When Co-site P at the Σ11 symmetric tilt grain boundary with (113) boundary plane and [1-10] tilt axis in fluorite CoSi₂ (solute on the roomiest Co site, 0.94 nm² of boundary per solute atom) is calculated with r2SCAN meta-GGA (remark: not checked against measurements; the solute relaxes over 1 Å off that site), the bulk-to-segregation-site energy difference for the solute, substitutional in bulk CoSi₂ as reference (negative = exothermic segregation) is 0.38 eV.